First-principles data

When the gas-phase ligand exchange Rh(Me-amd)(CO)2 + AlH3 → RhH(CO)2 + AlH2(Me-amd) (Me-amd: N,N'-dimethylacetamidinate) is calculated with ωB97X-D3(BJ), the Rh-N distance (reacting bond in the first reactant) is 2.07 Å, the Rh-N Mayer bond order (reacting bond in the first reactant) is 0.93, the Hirshfeld charge on the Rh in the first reactant is 0.22 e, the Al-H distance (reacting bond in the second reactant) is 1.59 Å, the Al-H Mayer bond order (reacting bond in the second reactant) is 0.95 and the Hirshfeld charge on the Al in the second reactant is 0.49 e.

We ran PBE0-D3(BJ) on r2SCAN+rVV10 geometries on one Kr atom in glassy SiO₂ of low density (bottleneck of one cell, ring = 8 Si + 8 O, d(bottleneck center–nearest atom) = 2.72 Å in the unperturbed host, guest–host d_min = 2.95 Å for Kr···O) (remark: not checked against measurements; the glass is a bond-switching model) and found that its barrier to permeation (highest point of the easiest path through the glass, relative to the free gas) is 0.14 eV and its barrier to diffusion (highest point of the easiest path through the glass, relative to the lowest site) is 0.47 eV.

We ran r²SCAN on an O atom (bonded to 1 In and 3 Zn; 3.35 Å from the defect) at an O vacancy (charge +2; the missing O was bonded to 3 In and 1 Zn; nearest metals Zn at 1.9 Å, In at 1.9 Å, In at 2.6 Å, In at 2.9 Å and In at 3.0 Å) in amorphous In-Ga-Zn oxide (In:Ga:Zn = 3:1:2) (remark: not checked against measurements; a learned potential made the glass; without the cell's charged background, about 0.2 eV higher per unit of positive charge; with the core hole its sign may differ) and found that its initial-state O 1s binding-energy shift (relative to its element's mean in the defect-free film) is -0.22 eV and its initial-state O 1s binding-energy shift (relative to the same atom without the defect) is -0.45 eV.

We ran optB88-vdW//r2SCAN+rVV10 on the reaction [C5H7O2]* + Ru(tmm)(CO)3 → [C5H7O2]Ru(tmm)(CO)2* + CO (Ru(tmm)(CO)3 = tricarbonyl(trimethylenemethane)ruthenium) at a full inhibitor layer of acetylacetone (enol) (bound by Hacac → C5H7O2* + ½ H2; 2.7 per nm²) on bare Cu(111) (1.48 nm² cell) (remark: not checked against measurements; from a constrained structure, not a true saddle) and found that its transition-state energy (relative to the separated reactants) is 1.50 eV and its activation barrier (from the adsorbed state) is 2.00 eV.

When Os-Al divacancy in Os2Al3 (I4/mmm) is calculated with r²SCAN (remark: this method missed its lab check on diffusion in compounds; uses lower magnetic states in which it wasn't relaxed), the effective formation energy (stoichiometric crystal at 300 °C) is 3.41 eV.

We ran r2SCAN-D4//rev-vdW-DF2 on solid Sc(C5HMe4)2(allyl) (C5HMe4 has SMILES Cc1c(C)c(C)[cH-]c1C) (molecular crystal, SG P21/c, 4 f.u./primitive cell) (remark: the same calculation in rev-vdW-DF2 missed its lab check on differences between like compounds) and found that its static sublimation energy (no vibrations) is 111.9 kJ/mol, its sublimation enthalpy at 298 K (estimated as the static energy minus 2RT) is 106.9 kJ/mol and its D4 dispersion part of the static sublimation energy is 77.0 kJ/mol.

When gaseous Ti(SH)2 (name: bis(sulfanyl)titanium) is calculated with ωB97M-V//ωB97X-D3(BJ) (remark: a ground state's spin is unsure), the Ti 3d share of the extra electron's orbital in the relaxed anion is 48 %, the Ti 4s share of the extra electron's orbital in the relaxed anion is 42 % and the root-mean-square radius of the extra electron's orbital in the relaxed anion is 2.0 Å.

When Mn on Hf's site in monoclinic HfO2 (P21/c) (charge -1, spin 2, about C1 symmetry, nucleus: Mn with 6 O at 1.88 to 2.26 Å, part of the defect and with the most spin) is calculated with DD-PBE0 on HSE06 geometries (remark: not checked against measurements), the quadrupole coupling eQVzz/h of ⁵⁵Mn is -56.2 MHz.

We ran TASK on defect complex V_O + 2 H near the heterointerface of an amorphous Al₂O₃ film on amorphous InGaZnO₄ (6.4 Å into the a-InGaZnO₄ from interface 1) (remark: one site in one model; shallow levels aren't counted; the passivant doesn't stay bonded at the defect; includes a wider rearrangement of the stack; its depth differs with its charge) and found that its stable charge with the Fermi level at the VBM of amorphous InGaZnO4 is 4 e and its stable charge with the Fermi level at the CBM of amorphous InGaZnO4 is 2 e.

When Y on Si's site in HfSiO4 (I41/amd) (with the pure elements as reservoirs) is calculated with HSE06 (remark: a hybrid suits this metal reservoir poorly; not checked against measurements), the formation energy with Fermi level in mid gap is 2.88 eV, the most stable charge with Fermi level in mid gap is -1 e, the formation energy with Fermi level at valence band top (charge 0) is 4.79 eV and the formation energy with Fermi level at valence band top (charge -1) is 6.49 eV.

We ran ωB97M-V without VV10//ωB97X-D3(BJ) on gaseous RuCl2(CO)3 (name: tricarbonyldichlororuthenium) (remark: not checked against measurements) and found that its mean static electronic polarizability is 16.4 Å³.

We ran RPBE on rescaled rev-vdW-DF2 geometries on substitutional Ge on one Al site 5.3 Å below the Al-terminated Al₃Ta(110) surface (remark: the same calculation in rev-vdW-DF2 missed its lab check on pure metals) and found that its substitution energy (Ge taken from solid Ge, Al returned to solid Al) is 0.59 eV.

We ran LC-ωPBE-D3(BJ)/SMD//B3LYP-D4 on the aqueous cleavage of the Si-O bond of Si(OH)3-OSi(OH)3 (a cluster model of SiO2) by H2PO4⁻ (3 further explicit waters, etchant at 1 mol/L, associative path) (remark: this method missed its lab check) and found that its Gibbs energy barrier at 25 °C (largest rise from the reactants or any minimum reached first) is 64.7 kJ/mol and its log10 of the Eyring rate per bond in s⁻¹ (25 °C, 1 mol/L of etchant) is 1.5.

When the protolytic equilibrium [Cu(C₂HO₄)(H₂O)₂] ⇌ H⁺ + [Cu(C₂O₄)(H₂O)]⁻ + H₂O in aqueous medium (ligand, in any protonation state: oxalate) is calculated with ωB97M-V/C-PCM//B3LYP-D4 with no outer waters and a literature proton hydration energy (remark: the same calculation in ωB97M-V/SMD missed its lab check), the pKa at 25 °C is 4.1.

We ran HSE06 on substitutional As on the N site in beta-silicon nitride (nitrogen site having 3 silicon neighbours, mean distance 1.74 Å, excess of spin-up over spin-down worth 1 μB at charge +1 and 0 μB at charge 0, charge +1 relaxed to a metastable form) (remark: one charge is never the lowest (negative U); such values missed their lab check) and found that its relaxation energy (charge +1, from the geometry of charge 0) is 0.99 eV, its Huang Rhys factor (charge +1, from the geometry of charge 0) is 20, its effective phonon energy (charge +1, along the +1/0 configuration coordinate) is 42 meV, its relaxation energy (charge 0, from the geometry of charge +1) is 1.44 eV, its Huang Rhys factor (charge 0, from the geometry of charge +1) is 28 and its effective phonon energy (charge 0, along the +1/0 configuration coordinate) is 47 meV.

When the reaction PH3(g) → PH2* + H* (dissociative adsorption) at the two atoms of one dimer (bare Si and bare Si) on bare Si(001)-2×1 surface with one C atom buried just below the reaction site (lateral cell area of 2.36 nm²) is calculated with HSE06-D3(BJ)//r2SCAN+rVV10 (remark: not checked against measurements), the reaction energy (from the separated reactants to the product) is -2.65 eV.

When L12 TiPt₃ (Pm3̄m) (structure optimized with r2SCAN) is calculated with PBEsol + Boltzmann transport with a constant mean free path (remark: the same calculation in r2SCAN missed its lab check; the mean Hall coefficient's sign depends on the scattering that is assumed; may not be converged), the apparent carrier density from the size of the mean Hall coefficient at 295 K is 29.9 ×10²² cm⁻³ and the Hall mobility at 295 K per nm of mean free path is 0.0596 cm²/(V s).

We ran HSE06 ΔSCF on r2SCAN+rVV10 geometries on a surface O atom (bonded to H, Ga and In; level with the adsorbate-free surface's top heavy atom) beside reacted acetic acid (split into C2H3O2 (on In and Zn) and H (on O)) on bare amorphous InGaZnO4 (coverage 0.86 per nm²) (remark: its lab check passed, but had no case like this; one small patch, and a learned potential made the glass; other products may be lower) and found that its core-level O 1s binding energy (from the vacuum level of the adsorbate-free surface, calibrated to one measured line) is 538.71 eV and its core-level O 1s binding-energy shift (relative to the substrate's own line) is 2.66 eV.

We ran rev-vdW-DF2 on the reaction CH3CH(CH3)CH2CH(CH3)CH3* → CH3CH(CH3)CH2C(CH3)CH3* + H* on Ru(10-11) (remark: this method missed its lab check) and found that its activation barrier from the adsorbed reactant is 0.68 eV and its energy of the transition state relative to the gas-phase reactant is -0.11 eV.

When SrRh6As4 (P-6m2) (r2SCAN structure) is calculated with LAK + Boltzmann transport with a constant mean free path (remark: the same calculation in r2SCAN missed its lab check; a component's sign depends on the scattering that is assumed), the ordinary weak-field Hall coefficient at 295 K (negative if electron-like) (field along a) is -1.31 ×10⁻¹⁰ m³/C, the ordinary weak-field Hall coefficient at 295 K (negative if electron-like) (field along c) is 0.146 ×10⁻¹⁰ m³/C and the ordinary weak-field Hall coefficient at 295 K (negative if electron-like) (averaged over directions) is -0.822 ×10⁻¹⁰ m³/C.

When substitutional Al on the Si site in zircon (ZrSiO₄) is calculated with DD-RSH-CAM (remark: a lower state may be missing; this method missed its lab check), the transition level above valence band (0/-1) is 1.85 eV and the transition level below conduction band (0/-1) is 6.13 eV.

We ran a collision-limit estimate on PBE0-D3(BJ) on the gas-phase reaction Ir(hfac)(CO)2 → Ir(hfac)(CO) + CO (hfac: hexafluoroacetylacetonato) (remark: not checked against measurements) and found that its log10 of an upper bound on the high-pressure rate constant in s⁻¹ (200 °C) is -14.9, its log10 of an upper bound on the high-pressure rate constant in s⁻¹ (300 °C) is -9.0 and its log10 of an upper bound on the high-pressure rate constant in s⁻¹ (400 °C) is -5.0.

We ran r2SCAN+rVV10 on a surface Zn atom (bonded to 4 O; 0.8 Å below the surface's top heavy atom; one of 8 alike) of adsorbate-free wurtzite-type ZnO(101̄0) and found that its shortest bond length Zn-O is 1.91 Å and its longest bond length Zn-O is 2.05 Å.

When an H atom (neighbours Ga at 1.60 Å (which has 4 O), Zn at 1.92 Å (4 O), In at 2.43 Å (3 O); nearest O at 2.37 and 2.40 Å) at an O vacancy holding one H (charge -1; as H on metal; the missing O was bonded to 1 In and 2 Ga; nearest metals In at 1.6 Å, Ga at 1.7 Å, Ga at 2.0 Å, Zn at 3.4 Å and In at 3.8 Å) in amorphous In-Ga-Zn-O (In:Ga:Zn = 1:2:1) is calculated with r²SCAN (remark: such values missed their lab check, which had only other elements; a learned potential made the glass; metals trap two of the electrons, and in HSE06 such forms are almost never as stable as charge +1), the quadrupole coupling C_Q of ²H is 0.076 MHz and the field-gradient asymmetry η is 0.19.